First-principles data

Within HISS, a near-interface V_Ga at Al2SiO5/GaN(0001) (3.5 Å into GaN from interface 1, Ga-face GaN (0001) / Al2SiO5, 4-fold N coordination) (remark: one site in one model; the defect moves or rebonds away from this site; includes a wider rearrangement of the stack; not converged with the cell's size; an unsure charge correction; the same calculation in HSE06 missed its lab check) is found to have a thermodynamic charge-state transition energy (+4/+3) from the valence band top of GaN of 1.14 eV.

SiH3(NMe2) adsorbed on fluorinated MgO(111), with 13.1 bridging F per nm² (adsorbed without dissociation, 1.09/nm²) was studied in r2SCAN+rVV10 (remark: not checked against measurements), where its Ead (negative values indicate attraction to the surface) equals -0.39 eV.